{"compound": "α-cristobalite SiO2(101) with a single-silanol density of 4.9 nm⁻²", "system": "band of the Si-O stretch of OH bonded to Si (mixed with the motion of the slab's own bonds; 2 modes per cell) at the reacting site before the step O-HfBr3* + H → O-HfBr2* + HBr (earlier: HfBr4 binds at O-H and loses Br as HBr), A_cell = 1.6 nm²", "method": "PBEsol", "remark": "such values missed their lab check in r2SCAN+rVV10", "intensity-weighted average harmonic wavenumber [cm⁻¹]": 933}